Simulation summary

Crystal, Space group, Case, Functional, Remark, Result, lab value
GeSc2Se2Te2, Pmm2, -, PBE, -, mass density 5.095 g cm⁻³; mean nearest-neighbour distance 2.756 Å; cell parameter a 5.666 Å; unit-cell parameter b 5.740 Å; c-axis length 11.54 Å; mean radius of the first coordination shell around the scandium site 2.834 Å, -
KLiZrS3, Cmcm, -, PBE, -, mass density 2.873 g cm⁻³; mean nearest-neighbour distance 2.520 Å; cell parameter a 3.822 Å; unit-cell parameter b 14.10 Å; c-axis length 10.02 Å; mean bond length between the Li site and its 4 nearest neighbours 2.327 Å, -
Pb2RuO4, #139, -, PBE, -, mass density 9.611 g cm⁻³; mean nearest-neighbour distance 2.144 Å; cell parameter a 3.897 Å; c-axis length 13.18 Å; mean bond length between the Pb site and its 9 nearest neighbours 2.746 Å, -
MnHgS2, #115, -, PBE, not the ground state, mass density 5.474 g cm⁻³; mean nearest-neighbour distance 2.468 Å; cell parameter a 4.101 Å; c-axis length 5.766 Å; mean bond length between the Mn site and its 4 nearest neighbours 2.426 Å, -
Li2HgGa2As, #156, -, PBEsol, -, mass density 6.328 g cm⁻³; mean nearest-neighbour distance 2.653 Å; cell parameter a 4.277 Å; c-axis length 7.103 Å; mean bond length between the Hg site and its 10 nearest neighbours 2.814 Å, -
Pt2ZnCoO4, P2/m, -, PBEsol, -, "mass density 11.28 g cm⁻³; mean nearest-neighbour distance 1.917 Å; cell parameter a 5.022 Å; unit-cell parameter b 2.828 Å; c-axis length 6.235 Å; ∠(a, c) of the conventional cell 105.9 degrees", -
SnBe4SSe4, #44, -, PBEsol, -, mass density 4.361 g cm⁻³; mean nearest-neighbour distance 2.259 Å; cell parameter a 3.647 Å; unit-cell parameter b 3.687 Å; c-axis length 28.47 Å; mean bond length between the Sn site and its 4 nearest neighbours 2.814 Å, -
cubic BaTiO3, #221, +2% uniaxial strain parallel to [001], PBE, -, mass density 5.872 g cm⁻³; mean nearest-neighbour distance 2.179 Å; smallest first-neighbour distance of oxygen 2.003 Å; longest O–neighbour distance in the first coordination sphere 2.054 Å; average transverse strain -0.504 %, "unstrained BaTiO3 (cubic, Pm-3m): density 6.02 g/cm³"